Density: theory against experiment

NaCl-type SrS: calculated: LDA 3.852 g/cm³; HSE06 3.616 g/cm³; r2SCAN 3.6 g/cm³; PBEsol 3.724 g/cm³; PBE 3.569 g/cm³; r2SCAN+rVV10 3.65 g/cm³; optB86b-vdW 3.68 g/cm³; HSE06+D3 3.79 g/cm³ | lab: 3.7 g/cm³ (NaCl type); 3.64 g/cm³ (pycnometry); 3.643 g/cm³
ScIr3Si7 (R-3c): calculated: r2SCAN 8.36 g/cm³ | lab: 8.403 g/cm³ (from lattice constants, X-ray diffraction)
AlSiO3(OH) phase Egg: calculated: r2SCAN+rVV10 3.75 g/cm³; derived from the RPA on the volume (on r2SCAN's orbitals) 3.636 g/cm³; r2SCAN 3.7 g/cm³ | lab: 3.84 g/cm³ (phase Egg)
Pb3Y2Sn3S12 (Pmc21): calculated: r2SCAN 5.51 g/cm³ | lab: 5.6622 g/cm³ (orthorhombic, calculated from X-ray cell)
Li3CuO3 (P42/mnm): calculated: r2SCAN 3.29 g/cm³; r2SCANh 3.32 g/cm³; PBE 3.165 g/cm³; r2SCAN+U 3.29 g/cm³; r2SCAN+rVV10 3.33 g/cm³ | lab: 3.17 g/cm³ (Li3AuO3 type, powder)
silver jarosite (AgFe3(SO4)2(OH)6): calculated: r2SCAN+U 3.67 g/cm³ | lab: 3.66 g/cm³ (argentojarosite); 3.65 g/cm³ (argentojarosite, specific gravity of mineral); 3.62 g/cm³ (argentojarosite)
arsenopyrite-type RhSb2: calculated: PBEsol 8.85 g/cm³; PBE 8.49 g/cm³; optB86b-vdW 8.64 g/cm³; r2SCAN 8.65 g/cm³; rev-vdW-DF2 8.6 g/cm³; r2SCAN+rVV10 8.73 g/cm³ | lab: 8.85 g/cm³; 8.89 g/cm³ (X-ray density)
Ta4AlC3 MAX phase: calculated: r2SCAN 12.78 g/cm³; PBE 12.64 g/cm³; PBEsol 12.95 g/cm³; r2SCAN+rVV10 12.86 g/cm³; OFR2 12.86 g/cm³ | lab: 13.36 g/cm³ (β, 413 MAX phase, theoretical density from lattice parameters); 12.92 g/cm³ (α, theoretical density from lattice parameters); 13.2 g/cm³ (β (413 MAX phase), theoretical density from lattice parameters); 13.4 g/cm³ (β, theoretical density from lattice parameters)
orthorhombic Np: calculated: PBEsol 22.33 g/cm³; r2SCAN 21.66 g/cm³ | lab: 20.25 g/cm³ (α, 293 K); 20.48 g/cm³ (orthorhombic, 298 K, X-ray)
Pb4(CO3)Cl6·H2O (P21/m): calculated: r2SCAN+rVV10 5.89 g/cm³ | lab: 5.77 g/cm³ (barstowite, X-ray cell); 5.71 g/cm³ (barstowite, measured specific gravity)
inverse perovskite LiSrH3 (Pm-3m): calculated: PBEsol 3.062 g/cm³; r2SCAN+rVV10 3 g/cm³; PBE 2.95 g/cm³; r2SCAN 2.96 g/cm³ | lab: 2.877 g/cm³ (perovskite, X-ray powder diffraction)
millerite (NiS): calculated: PBE 5.44 g/cm³; r2SCAN+rVV10 5.52 g/cm³; PBEsol 5.713 g/cm³; r2SCAN 5.43 g/cm³ | lab: 5.3 g/cm³ (millerite); 5.5 g/cm³ (millerite, specific gravity); 5.374 g/cm³ (millerite, from unit cell); 5.25 g/cm³ (millerite)
Cu4SnS4 (Pnma): calculated: r2SCAN 5.06 g/cm³ | lab: 4.86 g/cm³ (β, orthorhombic, from X-rays)
LiClO4 (Pnma): calculated: HSE06 2.4 g/cm³; r2SCAN 2.5 g/cm³; r2SCAN0 2.54 g/cm³ | lab: 2.428 g/cm³ (orthorhombic); 2.43 g/cm³ (orthorhombic, 293 K); 2.4 g/cm³; 2.4284 g/cm³ (298 K)
Er2SiO4Se (Pbcm): calculated: r2SCAN 7.7 g/cm³ | lab: 7.562 g/cm³ (X-ray density)
Ba2TiO4 (P21/c): calculated: r2SCAN+U 5.14 g/cm³; HSE06 5.15 g/cm³; r2SCAN 5.16 g/cm³; PBEsol 5.29 g/cm³; r2SCANh 5.18 g/cm³; r2SCAN+rVV10 5.25 g/cm³ | lab: 5.3 g/cm³ (pycnometric)